Cs2SbOF5 (I4mm) by B1WC => calculated largest gap near EF 4.981 eV, calculated highest occupied to lowest unoccupied eigenvalue gap 4.981 eV
Fe5Pb (P2/m) by GGA-PBEsol => electronic DOS in a window of about ±0.4 eV centered on the Fermi energy 0.886 states/eV per atom, spin polarization near the Fermi level -16.92 %, maximum site-projected spin moment 2.539 μB
NaInSe2 (R-3m), Hg substitutional on In (HgIn), 1/7 substitution by LDA (remark: doubtful: it includes the strain energy of another functional's geometry) => substitution energy E_sub 1.81 eV
CsCl-type LiTl(110) surface, 16.9 Å slab by HISS => electronic DOS in a window of about ±0.2 eV centered on the Fermi energy 0.288 states/eV per atom
Sr4Ca2SSe3Te2 (C2/m) by SG4 => volume 30.1 Å³/atom
Ta3Nb2C5 (Immm), neutral Ta vacancy (VTa) (site 1 of 2), 50-atom supercell by HSE => electronic DOS in a window of about ±0.4 eV centered on the Fermi energy 0.244 states/eV per atom
NbWCl8 (C2) by r2SCAN+D3(BJ) => volume 23.5 Å³/atom
BiAsSe3, 2D sheet by HSE => calculated largest gap near EF 1.274 eV, calculated highest occupied to lowest unoccupied eigenvalue gap 1.274 eV
MgTe2(010) surface (Pnnm), 14.1 Å slab by LDA => VBM depth below vacuum 4.92 eV
TiVB2 (Pm) by MACE-MPA-0 (machine-learned potential) => volume 9.8 Å³/atom
wulfenite (PbMoO4) (I4_1/a) by MS2 => calculated Eg 2.70 eV
ZnAl2SiAs4 (I-42m) by HSE => enthalpy of formation -0.45 eV per atom